DFT results

compound; symmetry; system; method; remark; energy of defect formation with the Fermi level at the gap centre [eV]
t-zirconia; -; Zn in an interstitial position (Zn_i), growth conditions most conducive to defect formation; r2SCAN with HSE06 band edges; further charges may be stable; 2.01
aluminum tantalate (AlTaO4); I41md; native Al interstitial (Al_i), growth conditions most conducive to defect formation; r2SCAN with HSE06 band edges; further charges may be stable; -1.50